Calculated properties

We ran HSE06 hybrid DFT on trigonal Ac2O3 in P-3m1, No. 164 and found that its calculated band gap is 4.95 eV.
We ran HSE06 hybrid DFT on hexagonal RbBaAs in P-62m, No. 189 and found that its calculated band gap is 0.98 eV.
When TlInS2-III in P63/mmc is calculated with r2SCAN+rVV10, the calculated band gap is 0.55 eV. Experimentally, TlInS2 (C2/c) has a band gap of 2.2 eV (indirect).
When K2HgSnTe4 in I-42m is calculated with HSE06 hybrid DFT, the calculated band gap is 1.27 eV.
We ran HSE06 hybrid DFT on trigonal Mn2SnS3 in P-3m1, No. 164 and found that its calculated band gap is 1.39 eV.
We ran G0W0 with spin-orbit coupling on orthorhombic Si2N3H in Cmc21, No. 36 and found that its calculated band gap is 7.45 eV.
We ran HSE06 hybrid DFT on rhombohedral LiLa2TaO6 in R-3, No. 148 and found that its calculated band gap is 5.78 eV.
When Ag2ZrCl6 in P-31m is calculated with DD-r2SCANH with spin-orbit coupling, the calculated band gap is 4.45 eV.
When tetragonal K2HgO2 in I4/mmm, No. 139 is calculated with HSE06 hybrid DFT, the calculated band gap is 3.49 eV.
When tetragonal LiLuCl4 in I41/a, No. 88 is calculated with HSE06 hybrid DFT, the calculated band gap is 6.22 eV.
We ran HSE06 hybrid DFT on Rb3Nb2V3O14 in P31m and found that its calculated band gap is 3.70 eV.
We ran GGA-PBEsol on Mg3Hf2Zr in P-3m1 and found that its calculated band gap is 0.00 eV.
We ran HSE06 hybrid DFT on orthorhombic SrSiS3 in Cmce, No. 64 and found that its calculated band gap is 4.17 eV.
When hexagonal Yb2ReOs3 in P63/mmc, No. 194 is calculated with r2SCAN meta-GGA, the calculated band gap is 0.00 eV.
We ran r2SCAN+rVV10 on rhombohedral NaCu4P2 in R-3m, No. 166 and found that its calculated band gap is 0.00 eV.
When tetragonal Hg2SiTe4 in I-4, No. 82 is calculated with DD-RSH-CAM with spin-orbit coupling, the calculated band gap is 1.07 eV.
When monoclinic Y3HgInCl12 in Cm, No. 8 is calculated with HSE06 hybrid DFT, the calculated band gap is 1.07 eV.
When Sr2LuNbO6 in P21/c is calculated with HSE06 hybrid DFT, the calculated band gap is 4.88 eV.
When cubic BaZnH4 in F-43m, No. 216 is calculated with HSE06 hybrid DFT, the calculated band gap is 3.50 eV.
When rhombohedral LuOCl in R-3m, No. 166 is calculated with r2SCAN meta-GGA, the calculated band gap is 5.02 eV.
When rhombohedral Nb2Ga7C in R-3m, No. 166 is calculated with GGA-PBEsol, the calculated band gap is 0.00 eV.
When monoclinic IrNbO2Cl4 in C2/m, No. 12 is calculated with HSE06 hybrid DFT, the calculated band gap is 1.91 eV.
We ran r2SCAN meta-GGA on cubic Ca3Pd4Ge4 in I-43m, No. 217 and found that its calculated band gap is 0.00 eV.
When cubic KMgCl3 in Pm-3m, No. 221 is calculated with HSE06 hybrid DFT, the calculated band gap is 5.76 eV.
When triclinic SbNF8 in P1, No. 1 is calculated with HSE06 hybrid DFT, the calculated band gap is 4.48 eV.
When monoclinic Zn2P2Se6 in C2/m, No. 12 is calculated with vdW-DF3-opt2, the calculated band gap is 1.00 eV.
We ran r2SCAN meta-GGA on tetragonal LaB2C2 in I4/mcm, No. 140 and found that its calculated band gap is 0.00 eV.
We ran HSE06 hybrid DFT on LiCu2NbS4 in P-42m and found that its calculated band gap is 2.32 eV.
We ran r2SCAN meta-GGA on tetragonal Zr2OsN2 in I4/mmm, No. 139 and found that its calculated band gap is 0.00 eV.
When hexagonal KNaTe in P63mc, No. 186 is calculated with HSE06 hybrid DFT, the calculated band gap is 2.60 eV.
When trigonal Mg2CdP2 in P-3m1, No. 164 is calculated with DD-r2SCANH with spin-orbit coupling, the calculated band gap is 1.36 eV.
We ran HSE06 hybrid DFT on orthorhombic YSnSbO6 in Pna21, No. 33 and found that its calculated band gap is 4.34 eV.